Computed values

Q: What does r²SCAN ΔSCF on r²SCAN+rVV10 geometries give for a surface Hf atom (bonded to 5 O and F, and to C of the adsorbate; 3.3 Å below the adsorbate-free surface's top heavy atom) beside intact adsorbed InMe3 on amorphous HfO2 surface with F at an areal density of 6.7 atoms/nm² (adsorbed at an areal density of 0.84/nm²) (remark: its lab check passed, but had no case like this; one small patch, and a learned potential made the glass; the surface is metastable, as it has a lower form; less sure for a transition metal in a compound)?
A: The Hf 4f7/2 BE shift from the substrate signal is 0.74 eV, the Hf 4f7/2 XPS shift due to initial-state effects, measured from the substrate's own peak is 0.76 eV and the Hf 4f7/2 final-state shift vs. the substrate line is -0.02 eV.